Simulation summary

r2SCAN predicts that substitutional Fe on the Ge site at the Lomer dislocation core in Ge in Fd-3m (Burgers vector 1/2⟨110⟩, line along ⟨110⟩, glide plane (001), core structure: 5/7 ring, one defect per 16.1 Å of line) (remark: the crystal between the cell's cores is strongly sheared) has a distance from Fe to its nearest atom (in the bulk, charge -1) of 2.41 Å, a Löwdin charge of Fe (in the bulk, charge -1) of 1.01 e and a Hirshfeld moment of Fe (in the bulk, charge -1) of 3.52 μB.